Computed values

SevenNet-0 (machine-learned potential) gives HgGeO3 (space group C2/m) (remark: doubtful: it relaxed to a cell whose proportions differ from the given one's by over 8%; without LO-TO splitting) a top zone-centre optical mode of 707 cm^-1.
PET-OMat-S (machine-learned potential) predicts that B2 PtAl (space group Pm-3m) (remark: without LO-TO splitting) has a top zone-centre optical mode of 209 cm^-1.
PET-OMAD-S (machine-learned potential) gives RhCuAl<sub>2</sub> (space group P4/mmm) (+2% biaxial (001) strain at constant perpendicular cell length) (remark: without LO-TO splitting) a top zone-centre optical mode of 341 cm^-1.
PBEsol predicts that NbVN<sub>2</sub> (space group P-6) (remark: without LO-TO splitting) has a top zone-centre optical mode of 664 cm^-1.